amorphous SiO₂ film surface with an areal OH density of 4.1/nm², reaction O-H* + MoOCl4 → O-MoOCl3* + HCl, at a gas pressure of 10 Pa, in a 1.45 nm² simulation cell / transition-state theory on optB88-vdW//r²SCAN+rVV10 (remark: r2SCAN+rVV10 missed its lab check on sticking probabilities; one patch of a glass that a learned potential made; the slab has a lower form) / log10 of net reaction events per site per second at 150 °C, disregarding competing reactions 3.7 / log10 of net reaction events per site per second at 250 °C, disregarding competing reactions 3.1 / log10 of net reaction events per site per second at 350 °C, disregarding competing reactions 2.5 / log10 of net reaction events per site per second at 450 °C, disregarding competing reactions 2.0